With r2SCAN+rVV10, we obtain for TiTeSe in P2/m an energy cost of exfoliation per unit area (ΔE_exf) of 21.4 meV Å⁻², an E_exfol/atom of 82 meV atom⁻¹, a N(E_F) of the monolayer of 0.30 per eV per atom, a single-layer band overlap of 0.55 eV and a single-layer work function Φ of 5.12 eV.

Calculations on SrRhB in P4/nmm with r2SCAN+rVV10 yield an energy cost of exfoliation per unit area (ΔE_exf) of 61.6 meV Å⁻², an E_exfol/atom of 154 meV atom⁻¹, a N(E_F) of the monolayer of 0.42 per eV per atom, a single-layer work function Φ of 3.17 eV and a geometric thickness of one layer (without vdW radii) of 4.98 Å.

Calculations on Cu₂HfSe₃ in P2₁/m with r2SCAN+rVV10 yield an energy cost of exfoliation per unit area (ΔE_exf) of 18.4 meV Å⁻², an E_exfol/atom of 63 meV atom⁻¹, an IE (monolayer) of 4.95 eV and an electron affinity of the monolayer of 4.36 eV.

With r2SCAN+rVV10, we obtain for NbBS in R-3m an energy cost of exfoliation per unit area (ΔE_exf) of 25.2 meV Å⁻², an E_exfol/atom of 37 meV atom⁻¹, a N(E_F) of the monolayer of 0.20 per eV per atom, a single-layer work function Φ of 5.81 eV and a geometric thickness of one layer (without vdW radii) of 6.44 Å.

With r2SCAN+rVV10, we obtain for PdSe₂ in R-3m an energy cost of exfoliation per unit area (ΔE_exf) of 25.7 meV Å⁻², an E_exfol/atom of 102 meV atom⁻¹, an IE (monolayer) of 5.70 eV and an electron affinity of the monolayer of 4.90 eV.

Calculations on MgSnTe₂ in P3m1 with r2SCAN+rVV10 yield an energy cost of exfoliation per unit area (ΔE_exf) of 55.1 meV Å⁻², an E_exfol/atom of 242 meV atom⁻¹, an exfoliation energy of the unrelaxed monolayer of 67.1 meV Å⁻², an electrostatic potential step across the monolayer of 2.40 eV and a geometric thickness of one layer (without vdW radii) of 5.13 Å.

Calculations on C₄H₈AgNO₂S in P2₁2₁2₁ with r2SCAN+rVV10 yield an energy cost of exfoliation per unit area (ΔE_exf) of 21.5 meV Å⁻², an E_exfol/atom of 35 meV atom⁻¹, an electrostatic potential step across the monolayer of 0.33 eV, a geometric thickness of one layer (without vdW radii) of 5.11 Å and an interlayer distance in the bulk crystal of 5.69 Å.

Calculations on GeI₂ in R-3m with r2SCAN+rVV10 yield an energy cost of exfoliation per unit area (ΔE_exf) of 13.3 meV Å⁻², an E_exfol/atom of 68 meV atom⁻¹ and an exfoliation energy for a more favorable stacking order of 13.6 meV Å⁻².

With r2SCAN+rVV10, we obtain for CaSnS₂F in P4/nmm an energy cost of exfoliation per unit area (ΔE_exf) of 27.2 meV Å⁻², an E_exfol/atom of 39 meV atom⁻¹, a N(E_F) of the monolayer of 0.11 per eV per atom, a single-layer work function Φ of 5.16 eV and a geometric thickness of one layer (without vdW radii) of 11.23 Å.

With r2SCAN+rVV10, we obtain for AuTeI in P21/c an energy cost of exfoliation per unit area (ΔE_exf) of 16.5 meV Å⁻², an E_exfol/atom of 77 meV atom⁻¹ and an IE (monolayer) of 6.12 eV.

Calculations on Cs2B12Br12 in R-3 with r2SCAN+rVV10 yield an energy cost of exfoliation per unit area (ΔE_exf) of 7.8 meV Å⁻², an E_exfol/atom of 25 meV atom⁻¹, an IE (monolayer) of 6.68 eV, an electron affinity of the monolayer of 3.10 eV and a geometric thickness of one layer (without vdW radii) of 5.82 Å.

With r2SCAN+rVV10, we obtain for Co₂PdTe₆ in P-31m an energy cost of exfoliation per unit area (ΔE_exf) of 38.7 meV Å⁻², an E_exfol/atom of 167 meV atom⁻¹, a N(E_F) of the monolayer of 0.44 per eV per atom, a single-layer work function Φ of 5.12 eV and a geometric thickness of one layer (without vdW radii) of 2.94 Å.

With r2SCAN+rVV10, we obtain for BaSn₂As₂ in R-3m an energy cost of exfoliation per unit area (ΔE_exf) of 41.1 meV Å⁻², an E_exfol/atom of 131 meV atom⁻¹ and an IE (monolayer) of 4.63 eV.

With r2SCAN+rVV10, we obtain for BaSrRhGa in R3m an energy cost of exfoliation per unit area (ΔE_exf) of 40.3 meV Å⁻², an E_exfol/atom of 163 meV atom⁻¹, a N(E_F) of the monolayer of 0.83 per eV per atom, an electrostatic potential step across the monolayer of 0.07 eV and a geometric thickness of one layer (without vdW radii) of 4.11 Å.

Calculations on Pb₂MnBr₆ in C2/m with r2SCAN+U+rVV10 yield an energy cost of exfoliation per unit area (ΔE_exf) of 14.8 meV Å⁻², an E_exfol/atom of 78 meV atom⁻¹ and an exfoliation energy of the unrelaxed monolayer of 23.5 meV Å⁻².

Calculations on Tl2TeOF4 in Cmcm with r2SCAN+rVV10 yield an energy cost of exfoliation per unit area (ΔE_exf) of 19.5 meV Å⁻², an E_exfol/atom of 53 meV atom⁻¹ and an IE (monolayer) of 6.22 eV.

Calculations on Cs3OF in P21/m with r2SCAN+rVV10 (remark: The free layer's ionisation energy lies outside the usual range, so it may be wrong) yield an energy cost of exfoliation per unit area (ΔE_exf) of 13.2 meV Å⁻², an E_exfol/atom of 43 meV atom⁻¹, an IE (monolayer) of 1.48 eV and an electron affinity of the monolayer of 0.70 eV.

With r2SCAN+rVV10, we obtain for Zr₅As₂Te₄ in R-3m an energy cost of exfoliation per unit area (ΔE_exf) of 23.6 meV Å⁻², an E_exfol/atom of 28 meV atom⁻¹, a N(E_F) of the monolayer of 0.28 per eV per atom, a single-layer work function Φ of 5.17 eV and a geometric thickness of one layer (without vdW radii) of 17.34 Å.

Calculations on TcOI₂ in Immm with r2SCAN+rVV10 yield an energy cost of exfoliation per unit area (ΔE_exf) of 19.0 meV Å⁻², an E_exfol/atom of 72 meV atom⁻¹, a N(E_F) of the monolayer of 0.51 per eV per atom, a single-layer work function Φ of 4.92 eV and a monolayer total magnetic moment of 0.32 μB per formula unit.

Calculations on C8H7KS2 in P21/c with r2SCAN+rVV10 yield an energy cost of exfoliation per unit area (ΔE_exf) of 13.0 meV Å⁻², an E_exfol/atom of 15 meV atom⁻¹, an IE (monolayer) of 4.96 eV and an electron affinity of the monolayer of 2.96 eV.

With r2SCAN+rVV10, we obtain for LaSbS₃ in P2₁/c an energy cost of exfoliation per unit area (ΔE_exf) of 22.4 meV Å⁻², an E_exfol/atom of 85 meV atom⁻¹, an IE (monolayer) of 5.41 eV and an electron affinity of the monolayer of 2.80 eV.

With r2SCAN+rVV10, we obtain for Mg₄ZnO₄(OH)₂ in P-3m1 an energy cost of exfoliation per unit area (ΔE_exf) of 32.1 meV Å⁻², an E_exfol/atom of 19 meV atom⁻¹, an exfoliation energy for a more favorable stacking order of 40.2 meV Å⁻², an IE (monolayer) of 3.43 eV and an electron affinity of the monolayer of 0.59 eV.

With r2SCAN+rVV10, we obtain for InRuF₆ in C2/m an energy cost of exfoliation per unit area (ΔE_exf) of 21.3 meV Å⁻², an E_exfol/atom of 69 meV atom⁻¹, an IE (monolayer) of 6.50 eV and an electron affinity of the monolayer of 5.54 eV.

Calculations on Sr₂O(OH)₂ in P-3m1 with r2SCAN+rVV10 yield an energy cost of exfoliation per unit area (ΔE_exf) of 17.1 meV Å⁻², an E_exfol/atom of 30 meV atom⁻¹, an exfoliation energy for a more favorable stacking order of 27.9 meV Å⁻², an IE (monolayer) of 4.53 eV and an electron affinity of the monolayer of 0.77 eV.

Calculations on HgInSeBr in P3m1 with r2SCAN+rVV10 yield an energy cost of exfoliation per unit area (ΔE_exf) of 15.2 meV Å⁻², an E_exfol/atom of 53 meV atom⁻¹, an exfoliation energy for a more favorable stacking order of 15.5 meV Å⁻² and an electrostatic potential step across the monolayer of 0.73 eV.

Calculations on GaVI4 in P2/m with r2SCAN+U+rVV10 yield an energy cost of exfoliation per unit area (ΔE_exf) of 13.6 meV Å⁻², an E_exfol/atom of 68 meV atom⁻¹, an exfoliation energy for a more favorable stacking order of 13.9 meV Å⁻², a N(E_F) of the monolayer of 0.24 per eV per atom and a single-layer band overlap of 0.27 eV.

Calculations on ScTaS₄ in C2/m with r2SCAN+rVV10 yield an energy cost of exfoliation per unit area (ΔE_exf) of 19.3 meV Å⁻², an E_exfol/atom of 71 meV atom⁻¹, an exfoliation energy for a more favorable stacking order of 19.7 meV Å⁻² and an IE (monolayer) of 6.39 eV.

Calculations on BiGaSe3 in Ama2 with r2SCAN+rVV10 yield an energy cost of exfoliation per unit area (ΔE_exf) of 13.0 meV Å⁻², an E_exfol/atom of 34 meV atom⁻¹ and an exfoliation energy for a more favorable stacking order of 16.0 meV Å⁻².

With r2SCAN+rVV10, we obtain for InZrS₂ in P3m1 an energy cost of exfoliation per unit area (ΔE_exf) of 35.4 meV Å⁻², an E_exfol/atom of 98 meV atom⁻¹, an exfoliation energy for a more favorable stacking order of 37.7 meV Å⁻², a N(E_F) of the monolayer of 0.43 per eV per atom and an electrostatic potential step across the monolayer of 1.69 eV.

Calculations on Bi₄O₄I₃Cl in Amm2 with r2SCAN+rVV10 yield an energy cost of exfoliation per unit area (ΔE_exf) of 15.8 meV Å⁻², an E_exfol/atom of 41 meV atom⁻¹ and an electrostatic potential step across the monolayer of 0.12 eV.

Calculations on Sb₃SI₄Cl₃ in P3m1 with r2SCAN+rVV10 yield an energy cost of exfoliation per unit area (ΔE_exf) of 9.9 meV Å⁻², an E_exfol/atom of 53 meV atom⁻¹ and an exfoliation energy for a more favorable stacking order of 10.5 meV Å⁻².

With r2SCAN+rVV10, we obtain for C8H7CoNO5 in P-1 an energy cost of exfoliation per unit area (ΔE_exf) of 26.3 meV Å⁻², an E_exfol/atom of 52 meV atom⁻¹, an IE (monolayer) of 4.64 eV and an electron affinity of the monolayer of 2.73 eV.